Simulation summary

crystal & space group & system & theory & result \\
\hline
BaAuIn$_{3}$ (100) surface & I4mm & slab thickness = 9.5 Å & r2SCAN+D3(BJ) & density of states N(E) averaged over approximately E$_{F}$ ± 0.2 eV 0.568 states/eV per atom \\
Sr$_{3}$In$_{2}$As$_{4}$ (010) surface & C2/m & slab thickness = 8.7 Å & HSE & electron affinity (EA) 2.9 eV \\